At the r2SCAN meta-GGA level, Sr6Os2ON6 (R-3) shows an average atomic basin volume of strontium from Bader analysis of 18.3 Å³, an average atomic basin volume of osmium from Bader analysis of 22.5 Å³, an average atomic basin volume of oxygen from Bader analysis of 15.4 Å³ and an average atomic basin volume of nitrogen from Bader analysis of 16.9 Å³.